Simulation summary

* lithium hydrogen fluoride (R-3m, #166): r2SCANh calculated smallest direct gap 10.22 eV